* Ca₂LaAg₃ in Cmmm, No. 65: r2SCAN position of the reflectivity dip 560 nm, dip reflectivity R_dip 46 %
* Sr₂ZnBi₂ in Cmc2₁, No. 36: r2SCAN+rVV10 average partial charge on strontium by Bader partitioning 1.38 e, average partial charge on zinc by Bader partitioning 0.09 e, average partial charge on bismuth by Bader partitioning -1.43 e
* Rh₅In₄Sn in P4/mmm, No. 123: r2SCAN number of 5s electrons per tin atom in filled states 1.2, DOS-weighted average of E − EF over occupied Sn 5s states -8.91 eV, number of 5p electrons per tin atom in filled states 2.5, DOS-weighted average of E − EF over occupied Sn 5p states -4.80 eV
* BaAu₄In in C2/m, No. 12: r2SCAN main component Vzz of the EFG tensor at Ba -4.68 ×10²¹ V/m², EFG asymmetry (Ba) 0.48, Ba quadrupolar coupling constant CQ (absolute value) 26.7 MHz, highest-frequency Ba NQR line 13.8 MHz, main component Vzz of the EFG tensor at In -5.32 ×10²¹ V/m², EFG asymmetry (In) 0.66